1. Cd4ZnO5 (Cmc2_1), temperature: 300: PET-OMAD, anharmonic (SCPH), static frequency at 300 K, on a structure that the potential relaxed and DFT didn't static ω(Γ) of the lowest optical branch at T = 300 K (SCPH, MLIP) 56 cm^-1